First-principles data

Compound; Symmetry; Method; Result
monoclinic Ba2FeO4; P21/c; r2SCAN+U; "avg. Bader charge (Ba) 1.59 e; avg. Bader charge (Fe) 1.75 e; avg. Bader charge (O) -1.23 e"
tetragonal Fr3MoF8; I-42m; r2SCAN+U; "avg. Bader charge (Fr) 0.95 e; avg. Bader charge (Mo) 2.96 e; avg. Bader charge (F) -0.73 e"
La5AuGe3; P-62m; r2SCAN meta-GGA; volume 28.5 Å³ per atom
tetragonal Ca2Rh3PtSb4; P-4m2; r2SCAN meta-GGA; "avg. Bader charge (Ca) 1.46 e; avg. Bader charge (Rh) -0.84 e; avg. Bader charge (Pt) -0.99 e; avg. Bader charge (Sb) 0.15 e"